r²SCAN+rVV10 gives a film of Ni (111) on HfSiO4 (100) (zircon type) (remark: this method failed a lab check: a work of adhesion's change between two substrates) an interfacial work of separation of 1.07 J/m2, a Wad (capped at 2γ_metal) of 1.07 J/m2 and an equilibrium contact angle of 125 deg. r²SCAN+rVV10 predicts that the In (001)/ZnIn2Se4 (100) interface has a smallest cross-interface atomic separation of 2.79 Å and an interface dipole barrier of -1.18 eV.